First-principles data

r²SCAN+rVV10 predicts that SrAgTaS4 in P21/m has an electrons per atom (filled shells, Ag 4d) of 9.9, a band centre from the valence band top (filled shells, Ag 4d) of -2.90 eV, an electrons per atom (filled shells, Ta 5d) of 3.7, an electrons per atom (filled shells, S 3p) of 4.8 and a band centre from the valence band top (filled shells, S 3p) of -2.32 eV.
r2SCAN meta-GGA gives CaPt(PO4)2 in #147 an energy above hull of 62 meV/atom, a cohesive energy of 5.24 eV/atom, a density of 5.10 g/cm³ and a formation energy with spin-orbit coupling of -2.145 eV/atom.